Computed values

Crystal  Theory  Calculated band gap [eV]
wurtzite-stannite MgCu2SiSe4  r2SCAN+D3(BJ)-ATM  1.40